Calculated properties

H-covered Si(111), neutral Al atom on Si's site, 1.15 nm² cell
functional: HSE06-D3(BJ)//r2SCAN+rVV10
remark: r2SCAN+rVV10 missed its lab check
segregation energy from the eighth atomic layer to the top atomic layer (negative if favourable): 0.09 eV
segregation energy from the eighth atomic layer to the second atomic layer (negative if favourable): 0.10 eV
segregation energy from the eighth atomic layer to the third atomic layer (negative if favourable): -0.04 eV
segregation energy from the eighth atomic layer to the fourth atomic layer (negative if favourable): 0.00 eV
segregation energy from the eighth atomic layer to the top atomic layer, with that site's H gone to the gas as ½ H2 (negative if favourable): -0.17 eV